Fe2CoPd3(110) slab in #123, film thickness 7.5 Å / vdW-DF-C09 / magnetic moment 1.52 μB/atom
ScFe12 in #71, V_Fe^{0} (site 1 of 3), 26-atom simulation cell / r²SCAN / mean outward shift of the defect site's first shell of neighbours -0.041 Å / largest shift of a host atom 0.135 Å
La2PtPd2 in #71 / GGA-PBEsol / density of states within about 0.2 eV of the Fermi level 0.560 states/eV per atom
Sr2TeH2(100) slab in #139, film thickness 6.2 Å / mBEEF / work function 3.37 eV